1. rutile GeO2:Nb (P42/mnm) with Nb_Ge on 4.17% of Ge sites, 1.5×10²¹ cm⁻³, regularly spaced neutral dopants, constrained to the pristine r2SCAN cell, no SO coupling: LAK on r2SCAN geometries (remark: not checked against measurements) Nb character at the bottom of the conduction band 0.4 %, exchange splitting of the conduction band minimum (minority minus majority spin) 0.007 eV